DFT results

formula; symmetry; functional; remark; highest optical phonon frequency at Γ [cm⁻¹]
Sr₂ZrPbO₆; C2/m; SevenNet-0 (machine-learned potential); without LO-TO splitting; 681
Rb₃SbSeTe₃; R3m; PET-OMat-S (machine-learned potential); without LO-TO splitting; 229
Fe₆CoNi; P6̄m2; EAM (force field); without LO-TO splitting; 274
PdCdIn₄; P4/mmm; PET-OMat-S (machine-learned potential); without LO-TO splitting; 143